Simulation summary

HSE06 on r²SCAN geometries run on amorphous InGaZnO4 (cooled at 270 K/ps), Zn atom (bonded to 6 O; 3.37 Å from the defect) at interstitial H (charge +1; as a hydroxyl; nearest metals Ga at 2.4 Å, Zn at 2.5 Å, Zn at 2.6 Å, In at 2.9 Å and Zn at 2.9 Å) (remark: such values missed their lab check; a learned potential made the glass; includes a lasting rearrangement of the glass) finished: zinc-67 quadrupolar coupling C_Q = -12.4 MHz
DD-PBE0 on HSE06 geometries run on low quartz (SiO2), C interstitial defect, charge -1, spin 1/2, about C1 symmetry, nucleus: Si with 5 O at 1.64 to 1.84 Å, 3.01 Å from the atom with the most spin finished: integrated spin magnetization in the atom's Voronoi volume = 0.013 electrons